{"compound": "Ga4Sb2SeSn", "space_group": "I-42m", "system": "Se-on-Sb antisite defect", "method": "r2SCAN+rVV10 with HSE06 band edges", "(0/+) level relative to the valence band maximum [eV]": 0.67, "(0/+) level's depth below the conduction band minimum [eV]": 0.00}
{"compound": "Li3S4TiTl", "space_group": "P-43m", "system": "Mg substitutional on Li", "method": "DD-RSH-CAM", "(0/+) level relative to the valence band maximum [eV]": 2.88, "(0/+) level's depth below the conduction band minimum [eV]": 1.72}
{"compound": "CuGaSSe", "space_group": "I212121", "system": "vacant Cu site", "method": "DD-RSH-CAM", "(−/0) level relative to the valence band maximum [eV]": 0.06, "(−/0) level's depth below the conduction band minimum [eV]": 2.24}
{"compound": "LiSTl", "space_group": "P4/nmm", "system": "native Tl interstitial", "method": "DFT-HSE06", "remark": "further charges may be stable", "(−/+) level relative to the valence band maximum [eV]": 1.31, "(−/+) level's depth below the conduction band minimum [eV]": 0.20}
{"compound": "Ag4Ge2HgS7", "space_group": "Cc", "system": "Tb substitutional on Hg", "method": "r2SCAN with HSE06 band edges", "remark": "4f levels left out", "(0/+) level relative to the valence band maximum [eV]": 1.61, "(0/+) level's depth below the conduction band minimum [eV]": 0.01}
{"compound": "KAu(IO3)4", "space_group": "C2", "system": "O vacancy, site 4c at 0.03 0.43 0.2", "method": "DFT-HSE06", "remark": "further charges may be stable", "(0/2+) level relative to the valence band maximum [eV]": 1.76, "(0/2+) level's depth below the conduction band minimum [eV]": 1.97}
{"compound": "Ga2GeN4Zn", "space_group": "I-42m", "system": "Li substitutional on Zn", "method": "DD-RSH-CAM", "remark": "further charges may be stable", "(−/0) level relative to the valence band maximum [eV]": 0.91, "(−/0) level's depth below the conduction band minimum [eV]": 2.53}
{"compound": "Li3O4Sb", "space_group": "P2/c", "system": "Sb-on-Li antisite defect, crystallographic site 2e, x/a = 0, y/b = 0.07, z/c = 0.25", "method": "DFT-HSE06", "(2+/4+) level relative to the valence band maximum [eV]": 2.40, "(2+/4+) level's depth below the conduction band minimum [eV]": 2.75}
{"compound": "Pd3Se8Ta2", "space_group": "Pbam", "system": "Pd-on-Ta antisite defect", "method": "r2SCAN with HSE06 band edges", "(0/+) level relative to the valence band maximum [eV]": 0.53, "(0/+) level's depth below the conduction band minimum [eV]": 0.71, "(−/0) level relative to the valence band maximum [eV]": 0.79, "(−/0) level's depth below the conduction band minimum [eV]": 0.45}
{"compound": "BeCd3S4", "space_group": "P-43m", "system": "Li substitutional on Be", "method": "r2SCAN with HSE06 band edges", "remark": "further charges may be stable", "(−/+) level relative to the valence band maximum [eV]": 0.28, "(−/+) level's depth below the conduction band minimum [eV]": 2.47}
{"compound": "zircon-type O4PSc", "space_group": "I41/amd", "system": "native O interstitial", "method": "DFT-HSE06", "(0/+) level relative to the valence band maximum [eV]": 1.03, "(0/+) level's depth below the conduction band minimum [eV]": 5.66, "(2−/0) level relative to the valence band maximum [eV]": 3.62, "(2−/0) level's depth below the conduction band minimum [eV]": 3.08}
{"compound": "MgZnTe2", "space_group": "P-4m2", "system": "Zn on Te's site", "method": "DD-RSH-CAM", "(+/2+) level relative to the valence band maximum [eV]": 1.42, "(+/2+) level's depth below the conduction band minimum [eV]": 1.70, "(0/+) level relative to the valence band maximum [eV]": 1.71, "(0/+) level's depth below the conduction band minimum [eV]": 1.41, "(−/0) level relative to the valence band maximum [eV]": 2.21, "(−/0) level's depth below the conduction band minimum [eV]": 0.92}
{"compound": "diopside (CaMgO6Si2)", "space_group": "C2/c", "system": "Al substitutional on Si", "method": "DFT-HSE06", "(−/0) level relative to the valence band maximum [eV]": 1.41, "(−/0) level's depth below the conduction band minimum [eV]": 5.60}
{"compound": "ordered Mg0.25Cd0.25Zn0.5Te", "space_group": "I-42m", "system": "Al substitutional on Zn", "method": "r2SCAN+rVV10 with HSE06 band edges", "(0/+) level relative to the valence band maximum [eV]": 2.22, "(0/+) level's depth below the conduction band minimum [eV]": 0.02}
{"compound": "M'-LuTaO4", "space_group": "P2/c", "system": "Cl on O's site, site 4g at 0.25 0.08 0.59", "method": "r2SCAN with HSE06 band edges", "remark": "further charges may be stable", "(0/+) level relative to the valence band maximum [eV]": 4.84, "(0/+) level's depth below the conduction band minimum [eV]": 0.92}
{"compound": "Cu4CdZnSn2S8", "space_group": "P-42m", "system": "Tb on Cd's site", "method": "DFT-HSE06", "remark": "4f levels left out", "(0/+) level relative to the valence band maximum [eV]": 1.12, "(0/+) level's depth below the conduction band minimum [eV]": 0.01}